Formula  System  Theory  Remark  Result
gaseous Ta(OMe)5  name: pentamethoxotantalum  binary-encounter-Bethe (BEB) theory on G0W0 levels//ωB97X-D3(BJ)  not checked against measurements  70 eV total electron ionisation (EI) cross-section 29.4 Å²; 100 eV total electron ionisation (EI) cross-section 29.2 Å²; 200 eV total electron ionisation (EI) cross-section 24.0 Å²; 500 eV total electron ionisation (EI) cross-section 14.5 Å²; 1000 eV total electron ionisation (EI) cross-section 8.85 Å²
baddeleyite-type HfO<sub>2</sub>  pair made of an yttrium-for-hafnium substitution and a scandium-for-hafnium substitution (Y<sub>Hf</sub>–Sc<sub>Hf</sub>), lowest formation energy configuration for each q  DD-r²SCAN  the pair may not be bound; not checked against measurements  defect relaxation volume in charge state -2 at E<sub>F</sub> = E<sub>VBM</sub> 9.7 Å^3; Ω<sub>rel</sub> for q = -2 with E<sub>F</sub> at the conduction-band minimum 7.2 Å^3; formation energy shift per percent of tensile biaxial (001) strain, q = -2, at E<sub>F</sub> = E<sub>V</sub> -201 meV/%; dE^f/dε under [100] uniaxial tension, charge state -2, E<sub>F</sub> = E<sub>V</sub> -138 meV/%